Simulation summary

1. ordered CsK0.5Rb0.5Se0.5S0.5 (I2_12_12_1, no. 24): GAM ΔE_mix vs. P-4m2 Cs2KRbS2 and P-4m2 Cs2KRbSe2 2.887 meV/atom
2. ordered CsK0.5Rb0.5Se0.25S0.75 (Fmm2, no. 42): r²SCAN+rVV10+SOC (remark: doubtful: it includes the strain energy of another functional's geometry) ΔE_mix vs. P-4m2 Cs2KRbS2 and P-4m2 Cs2KRbSe2 1.598 meV/atom